Simulation summary

Within ωB97X-D3(BJ), the gas-phase reaction MoCp2 + SiF(OH)(OSiH3)2 → MoH(OSiF(OSiH3)2)Cp2 (second reactant: a molecular model of a silanol beside a fluoride; surface modeled: silica) is found to have a q(Mo) (Hirshfeld, product) of 0.51 e.

the insertion reaction MoBr₄ + SiF₂ → Mo(SiBrF₂)Br₃ in the gas phase was studied in ωB97X-D3(BJ), where its q(Mo) (Hirshfeld, product) equals 0.41 e and its q(Si) (Hirshfeld, product) equals 0.29 e.